Calculated properties

compound  symmetry  experiment  method  result
Mo3W5Cr  Imm2  -  DFT-r2SCAN  density 15.13 g/cm³; mean NN distance 2.688 Å; lattice parameter a 3.137 Å; lattice constant b 9.386 Å; lattice constant c 9.387 Å; mean interatomic distance between molybdenum and its 8 nearest neighbouring atoms 2.717 Å
Zn4Sn2SiGeN8  Pm  -  DFT-r2SCAN  density 6.123 g/cm³; mean NN distance 1.894 Å; lattice parameter a 5.300 Å; lattice constant b 6.425 Å; lattice constant c 5.668 Å; lattice angle β of the conventional cell 90.11 deg
Al2 As2 B1 In1 Sb2  P2  -  DFT-r2SCAN  density 4.847 g/cm³; mean NN distance 2.368 Å; mean interatomic distance between aluminum and its 4 nearest neighbouring atoms 2.575 Å; mean interatomic distance between indium and its 4 nearest neighbouring atoms 2.686 Å
I1 K1 O3  Pmn21  I1 K1 O3 (P1): density 3930 kg/m³ (305 K)  DFT-r2SCAN  density 4.046 g/cm³; mean NN distance 2.048 Å; lattice parameter a 6.237 Å; lattice constant b 4.431 Å; lattice constant c 6.356 Å; mean interatomic distance between potassium and its 12 nearest neighbouring atoms 3.172 Å